Calculated properties

| formula | space group | method | remark | E_mix (ref. TiO2 and GeO2, both I41/amd) [meV/atom] |
|---|---|---|---|---|
| TiGe3O8 | C222 | hybrid DFT (HSE06) | doubtful: it includes the strain energy of another functional's geometry | 17.25 |
| Ti3GeO8 | C222 | hybrid DFT (HSE06) | - | 10.31 |